Simulation summary

According to DFT-HSE06, N replacing O, with added F, close to the interface of the a-SiO2/a-InGaZnO4 heterostructure, model no. 2 (d_int = 1.5 Å (in a-InGaZnO4, from interface #1)) (remark: one site in one model; one charge is only metastable; the glass itself may hold the carrier; this method missed its lab check) has a (-1/-2) charge transition level above the VBM of amorphous InGaZnO4 of 3.21 eV.